{"formula": "reaction SiH3(NCO)(g) → SiH3(g) + NCO(g)", "xc": "PBE0-D3(BJ)//ωB97X-D3(BJ)", "remark": "not checked against measurements", "bond cleavage energy at 0 K [eV]": 4.85}
{"formula": "gas-phase dissociation Ta(NEt)I3 → TaI3 + NEt", "xc": "PBE0-D3(BJ)//ωB97X-D3(BJ)", "remark": "not checked against measurements; a ground state's spin is unsure", "bond cleavage energy at 0 K [eV]": 6.17}
{"formula": "H atom loss from gaseous CH3CHF to form C2H3F", "case": "parent molecule: 1-fluoroethyl radical", "xc": "B2GP-PLYP-D3(BJ)//ωB97X-D3(BJ)", "remark": "not checked against measurements", "bond cleavage energy at 0 K [eV]": 1.53}
{"formula": "F atom loss from gaseous AlHF to form AlH", "xc": "PBE0-D3(BJ)//ωB97X-D3(BJ)", "remark": "not checked against measurements", "bond cleavage energy at 0 K [eV]": 5.26}
{"formula": "gas-phase dissociation AlMeI → AlI + CH3", "xc": "B2GP-PLYP-D3(BJ)//ωB97X-D3(BJ)", "remark": "not checked against measurements", "bond cleavage energy at 0 K [eV]": 1.48}
{"formula": "gas-phase dissociation HfCl(OMe) → HfCl + OCH3", "xc": "CCSD(T)//ωB97X-D3(BJ)", "remark": "not checked against measurements; the spin-orbit correction may lower a closed shell slightly too much", "bond cleavage energy at 0 K [eV]": 5.45}
{"formula": "gas-phase dissociation GaMe(vinyl) → GaMe + C2H3", "xc": "ωB97M-V//ωB97X-D3(BJ)", "remark": "not checked against measurements", "bond cleavage energy at 0 K [eV]": 1.71}
{"formula": "F atom loss from gaseous GeF3I to form GeF2I", "xc": "B2GP-PLYP-D3(BJ)//ωB97X-D3(BJ)", "remark": "not checked against measurements", "bond cleavage energy at 0 K [eV]": 5.09}
{"formula": "the gas-phase dissociation RhMeF → RhF + CH3", "xc": "ωB97M-V//ωB97X-D3(BJ)", "remark": "not checked against measurements", "bond cleavage energy at 0 K [eV]": 2.09}
{"formula": "gas-phase dissociation GeMe3(OPh) → GeMe2(OPh) + CH3", "xc": "r2SCAN-D4//ωB97X-D3(BJ)", "remark": "not checked against measurements", "bond cleavage energy at 0 K [eV]": 3.11}
{"formula": "F atom loss from gaseous MoOF2 to form MoOF", "xc": "CCSD(T)//ωB97X-D3(BJ)", "remark": "not checked against measurements; some of this molecule's thresholds have a large triples correction", "bond cleavage energy at 0 K [eV]": 5.51}
{"formula": "Br atom loss from gaseous GeOBr to form GeO", "xc": "CCSD(T)//ωB97X-D3(BJ)", "remark": "not checked against measurements", "bond cleavage energy at 0 K [eV]": 0.73}
{"formula": "I atom loss from gaseous ZnFI to form ZnF", "xc": "B2GP-PLYP-D3(BJ)//ωB97X-D3(BJ)", "remark": "not checked against measurements", "bond cleavage energy at 0 K [eV]": 3.21}
{"formula": "the gas-phase dissociation SiCl2(OMe) → SiCl2 + OCH3", "xc": "ωB97M-V//ωB97X-D3(BJ)", "remark": "not checked against measurements", "bond cleavage energy at 0 K [eV]": 2.84}
{"formula": "the gas-phase dissociation Zr(MeCp) → Zr + MeCp", "xc": "r2SCAN-D4//ωB97X-D3(BJ)", "remark": "not checked against measurements; a ground state's spin is unsure; an atom's spin-orbit lowering may be too small", "bond cleavage energy at 0 K [eV]": 4.19}
{"formula": "H atom loss from gaseous CH2(SiH3)2 to form SiH3CHSiH3", "case": "parent molecule: 1,3-disilapropane", "xc": "PBE0-D3(BJ)//ωB97X-D3(BJ)", "remark": "not checked against measurements", "bond cleavage energy at 0 K [eV]": 4.06}
{"formula": "gas-phase dissociation ZrF4(OMe2) → ZrF3(OMe2) + F", "xc": "ωB97M-V//ωB97X-D3(BJ)", "remark": "not checked against measurements", "bond cleavage energy at 0 K [eV]": 6.78}
{"formula": "O atom loss from gaseous PO2I to form POI", "xc": "ωB97M-V//ωB97X-D3(BJ)", "remark": "not checked against measurements", "bond cleavage energy at 0 K [eV]": 4.96}
{"formula": "gas-phase atomization of InS to In + S", "xc": "r2SCAN-D4//ωB97X-D3(BJ)", "remark": "not checked against measurements", "bond cleavage energy at 0 K [eV]": 3.22}
{"formula": "H atom loss from gaseous SnH3(NH2) to form SnH2(NH2)", "xc": "B2GP-PLYP-D3(BJ)//ωB97X-D3(BJ)", "remark": "not checked against measurements", "bond cleavage energy at 0 K [eV]": 3.00}
{"formula": "gas-phase dissociation SiH(OEt) → Si(OEt) + H", "xc": "B2GP-PLYP-D3(BJ)//ωB97X-D3(BJ)", "remark": "not checked against measurements", "bond cleavage energy at 0 K [eV]": 3.08}
{"formula": "gas-phase dissociation MgHEt → MgH + C2H5", "xc": "B2GP-PLYP-D3(BJ)//ωB97X-D3(BJ)", "remark": "not checked against measurements", "bond cleavage energy at 0 K [eV]": 2.34}
{"formula": "gas-phase dissociation Ir(hfac)(CO)2 → Ir(hfac)(CO) + CO", "case": "hfac: hexafluoroacetylacetonato", "xc": "PBE0-D3(BJ)//ωB97X-D3(BJ)", "remark": "not checked against measurements", "bond cleavage energy at 0 K [eV]": 3.13}
{"formula": "gas-phase dissociation AlH(iBu) → AlH + iBu", "xc": "ωB97M-V//ωB97X-D3(BJ)", "remark": "not checked against measurements", "bond cleavage energy at 0 K [eV]": 1.66}
{"formula": "the gas-phase dissociation As(NCO)3 → As(NCO)2 + NCO", "xc": "ωB97M-V//ωB97X-D3(BJ)", "remark": "not checked against measurements", "bond cleavage energy at 0 K [eV]": 3.24}
{"formula": "the gas-phase dissociation Co(NH2)(chd) → Co(chd) + NH2", "case": "chd: 1,3-cyclohexadiene", "xc": "ωB97M-V//ωB97X-D3(BJ)", "remark": "not checked against measurements; a ground state's spin is unsure", "bond cleavage energy at 0 K [eV]": 3.61}
{"formula": "the gas-phase dissociation Si2HCl5 → SiCl3 + SiHCl2", "case": "parent molecule: pentachlorodisilane", "xc": "CCSD(T)//ωB97X-D3(BJ)", "remark": "not checked against measurements", "bond cleavage energy at 0 K [eV]": 3.32}
{"formula": "gas-phase dissociation nPrCOOH → CH3CH2CH2CO2 + H", "case": "parent molecule: butyric acid", "xc": "B2GP-PLYP-D3(BJ)//ωB97X-D3(BJ)", "remark": "not checked against measurements", "bond cleavage energy at 0 K [eV]": 4.57}
{"formula": "the gas-phase dissociation TiCp(OMe)3 → Ti(OMe)3 + Cp", "xc": "ωB97M-V//ωB97X-D3(BJ)", "remark": "not checked against measurements", "bond cleavage energy at 0 K [eV]": 2.83}
{"formula": "reaction RhCl(CO)(g) → RhCl(g) + CO(g)", "xc": "ωB97M-V//ωB97X-D3(BJ)", "remark": "not checked against measurements; a ground state's spin is unsure", "bond cleavage energy at 0 K [eV]": 1.70}
{"formula": "Br atom loss from gaseous LaBr2 to form LaBr", "xc": "B2GP-PLYP-D3(BJ)//ωB97X-D3(BJ)", "remark": "not checked against measurements; a ground state's spin is unsure", "bond cleavage energy at 0 K [eV]": 4.66}
{"formula": "reaction Te(SiH3)2(g) → Te(SiH3)(g) + SiH3(g)", "xc": "CCSD(T)//ωB97X-D3(BJ)", "remark": "not checked against measurements", "bond cleavage energy at 0 K [eV]": 2.65}